DFT results

| compound | system | theory | remark | ²⁹Si a_iso [MHz] | anisotropic ²⁹Si hyperfine constant b (A∥ = a + 2b) [MHz] |
|---|---|---|---|---|---|
| zinc-blende SiGe | complex of an interstitial F atom and a substitutional B impurity at the Si site, an ordered alloy, charge -1, spin 1/2, about C3v symmetry, nucleus: Si with 4 Ge at 2.39 to 2.40 Å, 5.55 Å from the atom with the most spin, mean of 3 alike | PBEsol on HSE06 geometries | this charge is never the stable one; probably depends on the cell's size; the isotropic part lacks core polarization | -29.8 | -2.12 |
| 4H-SiC | substitutional Rh impurity at the Si site, 4H polytype, charge -1, spin 1, on the hexagonal site of Si, about Cs symmetry, nucleus: Si with 4 C at 1.85 to 1.89 Å, 3.08 Å from the atom with the most spin, mean of 2 alike | DD-PBE0 on HSE06 geometries | the ground state is unsure; the isotropic part lacks core polarization | -8.75 | -0.43 |